Formula; Space group; Method; Theoretical energy gap [eV]
K4Mn3O4(OH)2; #5; DFT-r2SCAN; 0.96
BeSiO3; #138; DFT-HSE06; 7.09